First-principles data

Calculations on rhombohedral BiSb3 (R-3m) with r2SCAN+rVV10 yield a plasma energy of 1.68 eV, an RMS Fermi velocity of 7.05 ×10⁵ m/s, a ρ·λ of 129 ×10⁻¹⁶ Ω m², a minimum unscreened plasma frequency of 1.66 eV, a largest principal plasma frequency of 1.69 eV and a ρλ along the most favorable axis of 122 ×10⁻¹⁶ Ω m².

Calculations on monoclinic SnInPd6Ba2 (C2/m) with DFT-r2SCAN yield a plasma energy of 3.00 eV, an RMS Fermi velocity of 4.77 ×10⁵ m/s, a ρ·λ of 28.2 ×10⁻¹⁶ Ω m², a minimum unscreened plasma frequency of 2.47 eV, a largest principal plasma frequency of 3.26 eV and a ρλ along the most favorable axis of 24.1 ×10⁻¹⁶ Ω m².

With DFT-r2SCAN, we obtain for NbVWMo2 (P21/m) a plasma energy of 6.47 eV, an RMS Fermi velocity of 6.90 ×10⁵ m/s, a ρ·λ of 8.61 ×10⁻¹⁶ Ω m², a minimum unscreened plasma frequency of 5.89 eV, a largest principal plasma frequency of 6.80 eV and a ρλ along the most favorable axis of 7.99 ×10⁻¹⁶ Ω m².

Calculations on orthorhombic AuNi2Fe (Pmmm) with DFT-r2SCAN yield a plasma energy of 6.05 eV, an RMS Fermi velocity of 6.22 ×10⁵ m/s, a ρ·λ of 10.3 ×10⁻¹⁶ Ω m², a minimum unscreened plasma frequency of 5.75 eV, a largest principal plasma frequency of 6.27 eV and a ρλ along the most favorable axis of 7.91 ×10⁻¹⁶ Ω m².

Calculations on tetragonal In6HfSc (P4/mmm) with DFT-r2SCAN yield a plasma energy of 5.21 eV, an RMS Fermi velocity of 8.24 ×10⁵ m/s, a ρ·λ of 16.4 ×10⁻¹⁶ Ω m², a minimum unscreened plasma frequency of 5.14 eV, a largest principal plasma frequency of 5.34 eV and a ρλ along the most favorable axis of 15.8 ×10⁻¹⁶ Ω m².

Calculations on Ca12As5N2 (C2/m) with r2SCAN+rVV10 yield a plasma energy of 1.06 eV, an RMS Fermi velocity of 1.92 ×10⁵ m/s, a ρ·λ of 95.5 ×10⁻¹⁶ Ω m², a minimum unscreened plasma frequency of 0.77 eV, a largest principal plasma frequency of 1.32 eV and a ρλ along the most favorable axis of 59.3 ×10⁻¹⁶ Ω m².

Calculations on orthorhombic Cu4Y3Ge2Si2 (Immm) with DFT-r2SCAN yield a plasma energy of 3.13 eV, an RMS Fermi velocity of 5.86 ×10⁵ m/s, a ρ·λ of 30.6 ×10⁻¹⁶ Ω m², a minimum unscreened plasma frequency of 2.51 eV, a largest principal plasma frequency of 3.89 eV and a ρλ along the most favorable axis of 21.3 ×10⁻¹⁶ Ω m².

Calculations on monoclinic Tl3Fr2Sb (C2/c) with DFT-r2SCAN yield a plasma energy of 2.08 eV, an RMS Fermi velocity of 4.48 ×10⁵ m/s, a ρ·λ of 58.3 ×10⁻¹⁶ Ω m², a minimum unscreened plasma frequency of 0.45 eV, a largest principal plasma frequency of 3.43 eV and a ρλ along the most favorable axis of 22.9 ×10⁻¹⁶ Ω m².